Simulation summary

compound	case	functional	remark	Bader atomic charge q(Hf) in the electronic ground state [e]	Bader atomic charge q(Hf) in the core-hole final state, hole charge counted [e]
clean monoclinic HfO2(001) slab	surface Hf atom (bonded to 5 O, and to O of the adsorbate; 0.8 Å below the adsorbate-free surface's top heavy atom) beside intact adsorbed H2O, θ = 0.95 nm⁻²	r²SCAN on r²SCAN+rVV10 geometries	the surface is metastable, as it has a lower form; at best metastable, as a reacted form is lower	2.62	2.76